Computed values

clean Mo(110) surface, reaction MoCl5 → MoCl5* (between the inhibitors) at a full inhibitor layer of 1-hexyne (bound by BuCCH → C6H9* + ½ H2; 5.9 per nm²), less one molecule per cell,, surface cell area 1.54 nm² / rev-vdW-DF2//r2SCAN+rVV10 (remark: not checked against measurements; the adsorbed precursor is ionized, so this holds only at about one per cell; the top may be a constrained point on the way into the layer) / activation energy E_a referenced to the adsorbed state 0.80 eV
bare monoclinic WO3(001), etch step CH3Cl(g) → CH3 (on 1 O) + Cl (on 1 W) (CH3Cl breaking its C-Cl bond), 1.08 nm² cell / r2SCAN+rVV10 (remark: not checked against measurements) / activation energy E_a, referenced to the adsorbed state 1.70 eV / transition-state energy relative to the separated reactants 0.98 eV / reverse activation energy 1.36 eV / overall barrier height, max(E_j − E_i) for state j after state i 1.70 eV
clean W(110) surface, reaction Ta(NtBu)(NMe2)3 → Ta(NtBu)(NMe2)2* + NMe2* (Ta(NtBu)(NMe2)3 = (tert-butylimido)tris(dimethylamido)tantalum), surface cell area 1.13 nm² / rev-vdW-DF2//r2SCAN+rVV10 (remark: r2SCAN+rVV10 missed its lab check on barriers) / activation energy E_a referenced to the adsorbed state 0.28 eV / transition-state energy relative to the separated reactants -3.72 eV
otherwise H-covered 4H-SiC(000-1), reaction N2(g) → N2* (addition to dangling bonds; one N atom bonds to each site) at two neighbouring top atoms (bare C and bare C), 0.98 nm² supercell / r2SCAN+rVV10 (remark: this method missed its lab check on barriers; a spin crossing wasn't calculated; its electronic state is in doubt) / E_a (relative to the adsorbed state) 0.63 eV / transition-state energy relative to the separated reactants 0.51 eV / backward barrier from an intermediate 0.66 eV / overall kinetic barrier (largest cumulative energy climb between any state and a later one) 0.63 eV
low-cristobalite SiO2(101) with 4.9 single silanol groups per square nanometre, reaction Si-O-H* + HfCl4 → Si-O-HfCl3* + HCl (next cycle's ligand exchange; following O-H* + SiCl4 → O-SiCl3* + HCl and then O-SiCl3* + H2O → O-SiCl2(OH)* + HCl and then O-SiCl2(OH)* + H2O → O-SiCl(OH)2* + HCl and then O-SiCl(OH)2* + H2O → O-Si(OH)3* + HCl; the grafted Si is bonded to one O of the surface), 1.63 nm² supercell / rev-vdW-DF2//r2SCAN+rVV10 (remark: r2SCAN+rVV10 missed its lab check on barriers) / E_a (relative to the adsorbed state) 0.80 eV / transition-state energy relative to the separated reactants -0.42 eV / E_a,rev (from adsorbed products) 0.28 eV / overall activation energy, largest rise from any state to a later one, with desorption included 0.80 eV
otherwise H-terminated Si(001)-(2×1) with rebonded SB steps, reaction PCl3(g) → PCl2* + Cl* (dissociative adsorption) at two neighbouring rebonded atoms at a step's foot (bare Si and bare Si), 4.73 nm² supercell / r2SCAN+rVV10 (remark: this method missed its lab check on barriers; no saddle was found; the barrier from the intact adsorbed state is unknown) / activation energy from the start of the reaction path 0.00 eV
clean (100) surface of TiN, reaction SiMe2(NMe2)2 → C6H17N2Si* + H* (by C-H scission, with the H going to the surface's N; SiMe2(NMe2)2 = bis(dimethylamino)dimethylsilane), surface cell area 1.16 nm² / r2SCAN+rVV10 (remark: this method missed its lab check on barriers) / activation energy E_a referenced to the adsorbed state 1.30 eV / transition-state energy relative to the separated reactants -0.13 eV
hydrogenated amorphous silicon carbonitride (SiCN:H) with 39% H (modelled as Si36N22C28H54), reaction Si-C + HBr → Si-Br + H-C of one molecule with one Si-C bond, at the bond with the lowest transition state found / PBE0-D3(BJ) on r2SCAN+rVV10 geometries (remark: barely checked against measurements; the glass is a bond-switching model; probably about 0.2 eV too low, to judge by coupled cluster on molecules; the molecule may have easier ways to react) / barrier height from the molecule's lowest-energy configuration adjacent to the bond 0.33 eV
β-Si3N4(0001) with a mixed termination of 6.0 NH and 6.0 F per nm², etch step (*N)2(*NH)SiF + HF(g) + NH3(g) → (*N)2SiF2···*NH2 + NH3(g) (HF adding across the Si-N back bond (to *NH), with NH3 as the proton's relay), cell area 1.50 nm² / rev-vdW-DF2//r2SCAN+rVV10 (remark: r2SCAN+rVV10 missed its lab check on barriers) / forward barrier from the adsorbed state 1.19 eV / transition-state energy relative to the separated reactants 0.01 eV / E_a,rev (from adsorbed products) 0.23 eV / overall activation energy (maximum energy rise from any state to any later state, desorption included) 1.41 eV
amorphous Al2O3 surface bearing 7.2 OH groups per nm², reaction C4H12NOSi* + H* → C4H13NOSi at a full inhibitor layer of bis(dimethylamino)dimethylsilane (bound by SiMe2(NMe2)2 + H* → SiC4H12N* + C2H7N; 1.8 per nm²), surface cell area 1.11 nm² / r2SCAN+rVV10 (remark: this method missed its lab check on layers' densities and losses; one patch of a glass that a learned potential made; the slab has a lower form) / energy barrier to reaction 0.45 eV / reaction energy ΔE, products in the adsorbed state 0.38 eV / reaction energy to the separated products 1.76 eV / reaction energy for desorption of the gaseous product 1.38 eV
Re(0001) with 3.8 F per nm² on its terrace, etch step *ReF2 + *F → ReF3(g) (the Re is an adatom, and takes F from the terrace), 1.05 nm² cell / r2SCAN+rVV10 (remark: not checked against measurements) / kinetic barrier 0.71 eV
amorphous HfO2 surface bearing 6.7 OH groups per nm², reaction O-H* + SnCl4 → O-SnCl3* + HCl, surface cell area 1.19 nm² / rev-vdW-DF2//r2SCAN+rVV10 (remark: r2SCAN+rVV10 missed its lab check on barriers; a lower path may exist; one patch of a glass that a learned potential made; the saddle may be that of another motion) / activation energy E_a referenced to the adsorbed state 1.35 eV / transition-state energy relative to the separated reactants -0.40 eV
clean Si(001)-(2×1) with one P atom in the nearest equivalent top-layer site not bonded to the reaction site, reaction BH3(g) → BH2* + H* (dissociative adsorption) at the two atoms of one dimer (bare Si and bare Si), 2.36 nm² supercell / r2SCAN+rVV10 (remark: this method missed its lab check on barriers) / E_a (relative to the adsorbed state) 0.07 eV / transition-state energy relative to the separated reactants -2.16 eV / reverse activation energy 0.04 eV
amorphous Ta2O5 surface bearing 4.7 OH groups per nm², reaction C5H13O3Si* + H2O → C5H14O3Si + OH* at a full inhibitor layer of trimethoxy(propyl)silane (bound by Si(nPr)(OMe)3 + H* → SiC5H13O2* + CH4O; 1.6 per nm²), surface cell area 1.27 nm² / rev-vdW-DF2//r2SCAN+rVV10 (remark: r2SCAN+rVV10 missed its lab check on layers' densities and losses; one patch of a glass that a learned potential made; the slab has a lower form) / activation energy E_a referenced to the adsorbed state 1.07 eV / transition-state energy relative to the separated reactants 0.57 eV / final-state energy with products adsorbed, relative to reactants at infinite separation -0.05 eV / E(separated products) − E(separated reactants) 1.34 eV / reaction energy for desorption of the gaseous product 1.39 eV
GaN(0001) with adsorbed H, reaction GaCl(g) + H* → GaHCl* (insertion in a surface bond) at a surface Ga atom, three-quarters of the surface atoms H-terminated, A = 1.05 nm² per cell / ωB97M-V//r2SCAN+rVV10 (remark: not checked against measurements) / E_a (relative to the adsorbed state) 2.16 eV / transition-state energy relative to the separated reactants 0.44 eV / reverse activation energy 2.08 eV
Ge(110)-H surface, reaction Si3H8(g) + H* → SiH3* + Si2H6(g) (exchange with a surface group; the two bonds swap partners) at a surface Ge atom, 1.36 nm² supercell / ωB97M-V//r2SCAN+rVV10 with a CCSD(T) cluster correction (remark: not checked against measurements; a lower path may exist) / E_a (relative to the adsorbed state) 2.50 eV / transition-state energy relative to the separated reactants 2.07 eV / E_a,rev (from adsorbed products) 2.75 eV / overall activation energy, largest rise from any state to a later one, with desorption included 2.50 eV